{"compound": "rock-salt lead selenide", "system": "+2.4% equibiaxial strain in (110), other strain components zero", "method": "GGA-PBEsol", "mean distance to the nearest neighbour [Å]": 3.088, "shortest distance from Se to its first shell of neighbours [Å]": 3.088, "longest distance from Se to its first shell of neighbours [Å]": 3.125}